Calculated properties

TaLi<sub>2</sub>O<sub>3</sub> (Pmc2<sub>1</sub>) | r2SCAN meta-GGA | energy of formation -2.65 eV/atom
ZrRhSbSe<sub>5</sub> (C2/m) | r2SCAN+rVV10 | energy of formation -0.80 eV/atom